{"compound": "HBr/m-HfO2(-111) at a coverage of 1.5 HBr per nm², starting from the clean surface", "system": "reaction HBr(g) → HBr(surface, split or whole), 1.31 nm² cell", "method": "RPBE//r2SCAN+rVV10", "remark": "not checked against measurements", "cumulative average reaction energy up to this coverage, starting from zero [eV]": -1.25, "average reaction energy from 0.8 per nm² to this coverage [eV]": -1.22}
{"compound": "Cu(100) + 15.8 H/nm² (adsorbed on the bare surface)", "system": "reaction H(g) → H(surface), 1.01 nm² cell", "method": "r2SCAN+rVV10", "remark": "this method missed its lab check; a rebuilt layer, which a real surface needn't reach", "cumulative average reaction energy up to this coverage, starting from zero [eV]": -2.51}